[r²SCAN] Cs5SiBiAs2 (P21/m, no. 11), (100)-oriented surface: γ_surf = 0.10 J/m²
[r2SCAN+rVV10] TlI2 (P21/c, no. 14), (100)-oriented surface: γ_surf = 0.19 J/m²
[r2SCAN+rVV10] CsIO3 (R3m), (10-14) surface: γ_surf = 0.42 J/m²
[r2SCAN+rVV10] BiPbTeI3 (P-4m2, no. 115), (112)-oriented surface: γ_surf = 0.26 J/m²